Ta2MnCo [Fm-3m] by DFT-r2SCAN → plasma frequency 3.94 eV, rms Fermi velocity 5.23 ×10⁵ m/s, resistivity times mean free path 17.7 ×10⁻¹⁶ Ω m², spin polarisation of current -4 %
tetragonal BaFeNiAs2 [I-4m2, #119] by DFT-r2SCAN → plasma frequency 2.33 eV, rms Fermi velocity 2.64 ×10⁵ m/s, resistivity times mean free path 25.6 ×10⁻¹⁶ Ω m², lowest plasma frequency 1.61 eV, highest plasma frequency 2.61 eV, resistivity times mean free path along best axis 20.2 ×10⁻¹⁶ Ω m²
PdAu2Sb4 [C2/m] by DFT-r2SCAN → plasma frequency 5.22 eV, rms Fermi velocity 7.20 ×10⁵ m/s, resistivity times mean free path 14.1 ×10⁻¹⁶ Ω m², lowest plasma frequency 4.19 eV, highest plasma frequency 5.77 eV, resistivity times mean free path along best axis 12.1 ×10⁻¹⁶ Ω m²
BiAlTaO6 [P312] by DFT-r2SCAN → plasma frequency 2.55 eV, rms Fermi velocity 3.00 ×10⁵ m/s, resistivity times mean free path 24.8 ×10⁻¹⁶ Ω m², lowest plasma frequency 2.38 eV, highest plasma frequency 2.86 eV, resistivity times mean free path along best axis 19.7 ×10⁻¹⁶ Ω m²